Calculated properties

Within HSE06 on r2SCAN geometries, an In atom (neighbours O at 2.11, 2.12, 2.19, 2.19 and 2.30 Å; nearest metal Zn at 3.09 Å; 4.18 Å from the defect) at an O vacancy with one H 2.7 Å away (charge 0; as H on metal; the missing O was bonded to 1 In, 1 Ga and 1 Zn; the metals nearest to the vacant site are In at 2.0 Å, Zn at 2.1 Å, Zn at 2.3 Å, Zn at 3.1 Å and In at 3.2 Å) in amorphous-phase InGaZnO4 (remark: a learned potential made the glass; the structure isn't a minimum in HSE06; it may ionize in a larger cell; this form is never the stable one in HSE06) is found to have a s-orbital spin population in the atom's PAW sphere of 0.004 electrons, an on-site p spin magnetisation within the PAW radius of 0.001 electrons and a d component of the site-projected spin magnetisation (PAW sphere) of 0.000 electrons. An H atom (neighbours Ga at 1.70 Å (which has 5 O), Ga at 1.76 Å (4 O); nearest O at 2.37 and 2.40 Å) at an O vacancy holding one H (charge 0; as H on metal; the missing O was bonded to 4 Ga; nearest metals Ga at 1.7 Å, Ga at 2.0 Å, Ga at 2.1 Å, Ga at 2.1 Å and Ga at 3.3 Å) in amorphous In-Ga oxide (In:Ga = 1:2) was studied in r2SCAN (remark: a learned potential made the glass; this form is never the stable one in HSE06), where its s-orbital spin population in the atom's PAW sphere equals 0.003 electrons. Within r2SCAN, a Ga atom (neighbours O at 1.81, 1.87 and 1.93 Å; nearest metal Ga at 2.97 Å; 1.5 Å from the defect) with the most spin in its sphere at an O vacancy (charge +1; the missing O was bonded to 3 Ga; nearest metals Ga at 1.5 Å, Ga at 1.7 Å, Ga at 3.0 Å, Ga at 3.2 Å and Ga at 3.6 Å) in amorphous GaZnO_x (Ga/Zn = 5/1) (remark: a learned potential made the glass; this form is never the stable one in HSE06) is found to have a s-orbital spin population in the atom's PAW sphere of 0.056 electrons, an on-site p spin magnetisation within the PAW radius of 0.078 electrons and a d component of the site-projected spin magnetisation (PAW sphere) of 0.016 electrons. Within r2SCAN, a Ga atom (neighbours O at 1.83, 1.84, 1.88 and 1.89 Å; nearest metal Zn at 2.89 Å; 4.05 Å from the defect) at an O vacancy holding one H (charge 0; as H on metal; the missing O was bonded to 1 In and 2 Ga; nearest metals Ga at 1.7 Å, In at 2.2 Å, Ga at 2.8 Å, Ga at 2.8 Å and Ga at 3.3 Å) in a-In–Ga–Zn–O with cation ratio In:Ga:Zn = 1:3:2 (remark: a learned potential made the glass; this form is never the stable one in HSE06) is found to have a s-orbital spin population in the atom's PAW sphere of 0.004 electrons, an on-site p spin magnetisation within the PAW radius of 0.004 electrons and a d component of the site-projected spin magnetisation (PAW sphere) of 0.001 electrons. Within HSE06 on r2SCAN geometries, an O atom (neighbours Ga at 1.91 Å (which has 5 O), Ga at 2.14 Å (3 O), In at 2.16 Å (5 O), In at 2.26 Å (5 O); 3.78 Å from the defect) at an O vacancy holding one H (charge 0; as H on metal; the missing O was bonded to 2 Ga and 1 Zn; nearest metals Ga at 1.7 Å, Ga at 1.9 Å, Zn at 2.6 Å, Ga at 3.0 Å and Ga at 3.2 Å) in a-In–Ga–Zn–O with cation ratio In:Ga:Zn = 1:2:1 (remark: a learned potential made the glass; it may ionize in a larger cell; this form is never the stable one in HSE06) is found to have a s-orbital spin population in the atom's PAW sphere of 0.008 electrons and an on-site p spin magnetisation within the PAW radius of 0.039 electrons.